Within BEEF-vdW, Ag3AuCu2Ga4 [Amm2, orthorhombic] (remark: doubtful: it includes the strain energy of another functional's geometry) is found to have an energy of mixing from Ag2CuGa2 and Au2CuGa2 in the I4mm structure of -6.332 meV/atom.